DFT results

| formula | space group | system | functional | E_strained − E_unstrained [meV atom⁻¹] | average in-plane stress (σxx + σyy)/2 (tensile > 0) [GPa] |
|---|---|---|---|---|---|
| tetragonal AgCu2AsTe4 | I-42m | +0.8% (001) biaxial strain | HSE06 | 0.604 | 0.428 |